First-principles data

compound, space group, theory, remark, result
Na3B3O4(OH)4, Cc, r2SCAN, signs depend on the cell's orientation, second-harmonic coefficient (d11) 0.41 pm/V; second-harmonic coefficient (d32) 0.29 pm/V; second-harmonic coefficient (d33) -0.26 pm/V; second-harmonic coefficient (d31) 0.21 pm/V; second-harmonic coefficient (d13) 0.18 pm/V; second-harmonic coefficient (d12) 0.04 pm/V
SnV4O12, C2, r2SCAN, signs depend on the cell's orientation, second-harmonic coefficient (d22) -5.90 pm/V; second-harmonic coefficient (d23) -2.73 pm/V; second-harmonic coefficient (d16) -2.43 pm/V; second-harmonic coefficient (d14) 0.40 pm/V
Ag2SiSe3, Cc, r2SCAN, signs depend on the cell's orientation, second-harmonic coefficient (d11) -33.9 pm/V; second-harmonic coefficient (d12) 23.8 pm/V; second-harmonic coefficient (d32) -15.8 pm/V; second-harmonic coefficient (d13) 12.4 pm/V; second-harmonic coefficient (d31) 8.03 pm/V; second-harmonic coefficient (d33) -5.78 pm/V
La5GaSe8, I-4, r2SCAN, signs depend on the cell's orientation, second-harmonic coefficient (d14) 10.4 pm/V; second-harmonic coefficient (d31) 2.31 pm/V